| compound | system | functional | energy difference ΔE with respect to the unstrained lattice [meV per atom] | σ (uniaxial, tension positive) [GPa] |
|---|---|---|---|---|
| bismoclite (bismuth(III) oxychloride) | under uniaxial strain of +4.5% in the [110] direction | MACE-MPA-0+D3(BJ) (machine-learned potential) | 14.54 | 5.497 |